AlYO3 (space group Cm) by PBEsol → electron effective mass m* 0.40 m_e
Ag2SiF6 (space group Fm-3m) by SevenNet-0 (machine-learned potential) → heat of formation -2.16 eV atom⁻¹
Hf2ZrS6, sheet, +2% biaxial strain in its plane by PBE (remark: doubtful) → electron effective mass m* 0.52 m_e
MoWS3Se (space group P3m1), +0.5% (0001) biaxial strain by PBE+D3(BJ) → unit-cell edge length a 3.197 Å, unit-cell parameter c 12.25 Å, density 6.967 g/cc, mean NN distance 2.429 Å, shortest S–neighbor distance in the first coordination shell 2.400 Å, maximum first-shell bond length around sulfur 2.417 Å